Simulation summary

crystal & method & separation work [J m⁻²] & smallest cross-interface atomic separation [Å] & interfacial dipole energy [eV] \\
\hline
rock-salt magnesium oxide (100) on top of cubic calcium telluride (100) & r2SCAN+rVV10 & 0.407 & 2.43 & -0.808 \\